clean Mo(110) compared with amorphous SiO2 with an OH density of 4.1 nm⁻², initial uptake of bis(tert-butylimido)bis(dimethylamido)molybdenum after the inhibitor butylphosphonic acid (100 Pa; a layer with a one-molecule gap in each cell wherever it stays), precursor partial pressure 10 Pa
functional: transition-state theory on rev-vdW-DF2//r2SCAN+rVV10 (no better than guessing on published processes)
remark: this method missed its lab check on sticking probabilities; first steps on ideal surfaces, not a film's selectivity; one patch of a glass that a learned potential made; the slab has a lower form; this approach missed its lab check on selectivity; uptake on Mo(110) may be too low; uptake on SiO2 is rough
log10 of the uptake rate on Mo(110) over that on SiO2 (150 °C): -53.1
log10 of the uptake rate on Mo(110) over that on SiO2 (250 °C): -42.6